{"formula": "Ga1 Ge1 La1 Zn2", "sg": "Cmme", "case": "substitutional Sb impurity at the Ge site (Sb_Ge), 1 in 6", "xc": "PET-OMat-S (machine-learned potential)", "substitution energy [eV]": 0.41}